Within HSE06 (partly with r2SCAN force constants) + T-matrix, Ge on Be's site in wurtzite BeO (P63mc) (charge +2) (remark: not checked against measurements; the defect's scattering is probably a little low; a weak resonance can come from the cell's size) is found to have a resonant phonon-scattering frequency of 5.3 THz. Within HSE06 (partly with r2SCAN force constants) + T-matrix, a Bi dopant on a C site in 3C-carborundum (F-43m, cubic) (charge state +1) (remark: not checked against measurements; the defect's scattering is probably a little low; a weak resonance can come from the cell's size) is found to have a resonant phonon-scattering frequency of 3.1 THz. A substitutional In dopant in alpha-germanium (charge state -1) was studied in PBEsol (partly with r2SCAN force constants) + T-matrix (remark: not checked against measurements; the host's gap nearly or wholly closes in this functional), where its resonant phonon-scattering frequency equals 1.6 THz. Within PBEsol (partly with r2SCAN force constants) + T-matrix, a N interstitial in cubic boron monoarsenide (F-43m, cubic) (charge state -1) (remark: not checked against measurements; from a small supercell, whose images affect the defect strongly; rough, as an atom is too loosely held to be harmonic; rough, as it relaxed to another structure than r2SCAN's; that move may be an artifact of one k-point; rough, as its distortion may be an artifact of one k-point) is found to have a resonant phonon-scattering frequency of 2.6 THz. A La dopant on a B site in cubic boron nitride (F-43m, cubic) (charge state q = 0) was studied in PBEsol (partly with r2SCAN force constants) + T-matrix (remark: not checked against measurements; from a small supercell, whose images affect the defect strongly), where its resonant phonon-scattering frequency equals 4.4 THz. Within PBEsol (partly with r2SCAN force constants) + T-matrix, Mn on Ge's site in zinc-blende GeSi (F-43m) (ordered model, neutral, 3 unpaired electrons) (remark: not checked against measurements; leaves out scattering by the defect's spin or reorientation; rough, as its electronic state depends on the k-points; the real, disordered material conducts heat much less well) is found to have a resonant phonon-scattering frequency of 1.3 THz. Li on In's site in zinc-blende InP (F-43m) (charge -2) was studied in HSE06 (partly with r2SCAN force constants) + T-matrix (remark: not checked against measurements; the defect's scattering is probably a little low; a weak resonance can come from the cell's size; the change in the bonds probably reaches beyond the atoms calculated), where its resonant phonon-scattering frequency equals 3.1 THz. Within r2SCAN + T-matrix, interstitial H in diamond cubic Si (Fd-3m) (charge -1) (remark: not checked against measurements) is found to have a resonant phonon-scattering frequency of 3.5 THz. Within HSE06 (partly with r2SCAN force constants) + T-matrix, a P dopant on an Al site in wurtzite aluminium nitride (P63mc, hexagonal) (defect charge -2, P relaxes away from the ideal site) (remark: not checked against measurements; the defect's scattering is probably a little low; a weak resonance can come from the cell's size) is found to have a resonant phonon-scattering frequency of 3.1 THz. Within HSE06 (partly with r2SCAN force constants) + T-matrix, an O interstitial in wurtzite gallium mononitride (P63mc, hexagonal) (q = +1, 1 unpaired spin) (remark: not checked against measurements; the defect's scattering is probably a little low; a weak resonance can come from the cell's size; leaves out scattering by the defect's spin or reorientation; from a small supercell, whose images affect the defect strongly) is found to have a resonant phonon-scattering frequency of 3.7 THz. A Mg interstitial in cubic carbon (Fd-3m, cubic) (charge state q = 0) was studied in r2SCAN + T-matrix (remark: not checked against measurements), where its resonant phonon-scattering frequency equals 8.0 THz. Within PBEsol (partly with r2SCAN force constants) + T-matrix, a La dopant on a Ga site in zincblende gallium monoarsenide (charge q = 0, with off-site relaxation of La) (remark: not checked against measurements; from a small supercell, whose images affect the defect strongly) is found to have a resonant phonon-scattering frequency of 1.4 THz. A vanadium dopant on a Zn site in rhombohedral IGZO (R3m, rhombohedral) (ordered model, q = +3) was studied in HSE06 (partly with r2SCAN force constants) + T-matrix (remark: not checked against measurements; the defect's scattering is probably a little low; a weak resonance can come from the cell's size; the real, disordered material conducts heat much less well), where its resonant phonon-scattering frequency equals 2.2 THz. Within PBEsol (partly with r2SCAN force constants) + T-matrix, a Ba dopant on an Al site in sapphire (aluminum(III) oxide) (defect charge -1, Ba relaxes away from the ideal site) (remark: not checked against measurements; the defect's scattering is probably a little low; a weak resonance can come from the cell's size) is found to have a resonant phonon-scattering frequency of 3.7 THz. A C dopant on an In site in zincblende indium monoarsenide (charge state +1) was studied in HSE06 (partly with r2SCAN force constants) + T-matrix (remark: not checked against measurements; the defect's scattering is probably a little low; a weak resonance can come from the cell's size; from a small supercell, whose images affect the defect strongly), where its resonant phonon-scattering frequency equals 2.7 THz. Within r2SCAN + T-matrix, an Er dopant on a Ga site in monoclinic gallium sesquioxide (octahedral Ga site, neutral charge state) (remark: not checked against measurements) is found to have a resonant phonon-scattering frequency of 2.0 THz. Zr on Al's site in zinc-blende AlP (F-43m) (charge +1) was studied in r2SCAN + T-matrix (remark: not checked against measurements; the defect's scattering is probably a little low; a weak resonance can come from the cell's size), where its resonant phonon-scattering frequency equals 2.5 THz. An As dopant on a P site in cubic boron monophosphide (charge state q = 0) was studied in r2SCAN + T-matrix (remark: not checked against measurements), where its resonant phonon-scattering frequency equals 5.8 THz. Within HSE06 (partly with r2SCAN force constants) + T-matrix, a H interstitial in B3 aluminium arsenide (charge state +1) (remark: not checked against measurements; the defect's scattering is probably a little low; a weak resonance can come from the cell's size; rough, as an atom is too loosely held to be harmonic) is found to have a resonant phonon-scattering frequency of 1.7 THz.